Task: estimate the HSE result for a neutral zinc-on-boron antisite in Zn2Ir2LaB (space group P4/mmm) (24-atom supercell).
Answer: electronic DOS in a window of about ±0.4 eV centered on the Fermi energy 0.276 states/eV per atom

Q: What does HSEsol give for a neutral zinc vacancy defect (site 2 of 4) in Zn8AgMg3 (space group P3m1) (36-atom supercell)?
A: The electronic DOS in a window of about ±0.4 eV centered on the Fermi energy is 0.204 states/eV per atom.